cubic Li4RuH6 (Im-3m, cubic)
functional: r2SCAN+rVV10
density: 2.15 g/cm^3
formation energy ΔEcp relative to the most competing phases: 12 meV per atom
cohesion energy: 2.95 eV per atom

CaMn3C4 (P-43m)
functional: r2SCAN meta-GGA
density: 4.15 g/cm^3
cohesion energy: 4.77 eV per atom
electronic DOS g(EF): 0.139 per eV per atom

MnHfBr6 (P-31c)
functional: r2SCAN+U+rVV10
density: 4.97 g/cm^3
formation energy ΔEcp relative to the most competing phases: -12 meV per atom

double perovskite Ba2YNbO6
functional: r2SCAN meta-GGA
density: 6.06 g/cm^3
formation energy ΔEcp relative to the most competing phases: -68 meV per atom
cohesion energy: 6.56 eV per atom
experimental value: density = 6.11 g/cm³

tetragonal Fe6GaAs (P4/mmm, tetragonal)
functional: DFT (PBE)
density: 8.43 g/cm^3
formation energy ΔEcp relative to the most competing phases: 53 meV per atom
cohesion energy: 4.45 eV per atom
electronic DOS g(EF): 0.88 per eV per atom

tetragonal IrAl5 (I4/mcm, tetragonal)
functional: DFT (PBE)
density: 5.37 g/cm^3
formation energy ΔEcp relative to the most competing phases: 20 meV per atom
cohesion energy: 4.53 eV per atom
electronic DOS g(EF): 0.31 per eV per atom

orthorhombic Na2CuAlAs2 (Ibam, orthorhombic)
functional: r2SCAN meta-GGA
density: 4.07 g/cm^3
formation energy ΔEcp relative to the most competing phases: -19 meV per atom
cohesion energy: 3.12 eV per atom

orthorhombic ordered Cd0.5Zn0.5S (Pmc21, orthorhombic)
functional: r2SCAN+rVV10
density: 4.56 g/cm^3
formation energy ΔEcp relative to the most competing phases: 12 meV per atom
cohesion energy: 3.15 eV per atom

hexagonal RbSnIO6 (P6322, hexagonal)
functional: r2SCAN+rVV10
density: 4.70 g/cm^3
formation energy ΔEcp relative to the most competing phases: 50 meV per atom
cohesion energy: 3.74 eV per atom

rhombohedral TlInS2 (R-3m, rhombohedral)
functional: DFT (PBE)
density: 6.39 g/cm^3
formation energy ΔEcp relative to the most competing phases: 18 meV per atom
cohesion energy: 3.14 eV per atom

tetragonal LiThMnGe2 (P42/mmc, tetragonal)
functional: r2SCAN meta-GGA
density: 7.74 g/cm^3
cohesion energy: 4.31 eV per atom
electronic DOS g(EF): 0.256 per eV per atom

tetragonal MnNi2Pd (P4/mmm, tetragonal)
functional: r2SCAN meta-GGA
density: 9.28 g/cm^3
formation energy ΔEcp relative to the most competing phases: 61 meV per atom
cohesion energy: 4.37 eV per atom
electronic DOS g(EF): 0.48 per eV per atom

orthorhombic NpSc2Hf2Pt5 (Cmcm, orthorhombic)
functional: r2SCAN meta-GGA
density: 14.22 g/cm^3
cohesion energy: 6.54 eV per atom
electronic DOS g(EF): 0.639 per eV per atom

orthorhombic ordered Na0.5Li0.5MnCl3 (P21212, orthorhombic)
functional: r2SCAN meta-GGA
density: 2.82 g/cm^3
formation energy ΔEcp relative to the most competing phases: 59 meV per atom
cohesion energy: 3.44 eV per atom

monoclinic NbVOCl5 (Cc, monoclinic)
functional: DFT (PBE)
density: 2.77 g/cm^3
formation energy ΔEcp relative to the most competing phases: 63 meV per atom
cohesion energy: 4.35 eV per atom

Pb2HgO2Br2 (C2/m)
functional: r2SCAN+rVV10
density: 8.33 g/cm^3
formation energy ΔEcp relative to the most competing phases: -53 meV per atom
cohesion energy: 3.29 eV per atom

tetragonal Cs3AgI4 (P-421c, tetragonal)
functional: DFT (PBE)
density: 4.16 g/cm^3
cohesion energy: 2.45 eV per atom

BaTiO3 (C2)
functional: r2SCAN meta-GGA
density: 5.70 g/cm^3
formation energy ΔEcp relative to the most competing phases: 31 meV per atom
cohesion energy: 6.43 eV per atom
experimental value: BaTiO3 (phase II): density = 6.02 g/cm³ (calculated density, as from X-ray cell)

tetragonal Cs2MgF4 (I4/mmm, tetragonal)
functional: r2SCAN+rVV10
density: 4.85 g/cm^3
formation energy ΔEcp relative to the most competing phases: -4 meV per atom
cohesion energy: 4.39 eV per atom

orthorhombic AgCuS (Cmcm, orthorhombic)
functional: r2SCAN meta-GGA
density: 6.14 g/cm^3
formation energy ΔEcp relative to the most competing phases: 12 meV per atom
cohesion energy: 3.42 eV per atom
experimental value: density = 6.26 g/cm³ (stromeyerite, calculated from X-ray cell)

rhombohedral DyRh3IrPb (R3m, rhombohedral)
functional: r2SCAN meta-GGA
density: 13.77 g/cm^3
formation energy ΔEcp relative to the most competing phases: 79 meV per atom
electronic DOS g(EF): 0.94 per eV per atom

hexagonal CsCuTe (P63/mmc, hexagonal)
functional: r2SCAN meta-GGA
density: 5.33 g/cm^3
cohesion energy: 2.98 eV per atom

rhombohedral TlS (R-3m, rhombohedral)
functional: r2SCAN+rVV10
density: 7.94 g/cm^3
formation energy ΔEcp relative to the most competing phases: 3 meV per atom
cohesion energy: 3.04 eV per atom
electronic DOS g(EF): 0.07 per eV per atom
experimental value: TlS (tetragonal, I4/mcm): density = 7.61 g/cm³

SrCeF6 (Amm2)
functional: r2SCAN+rVV10
density: 5.24 g/cm^3
formation energy ΔEcp relative to the most competing phases: 39 meV per atom
cohesion energy: 5.55 eV per atom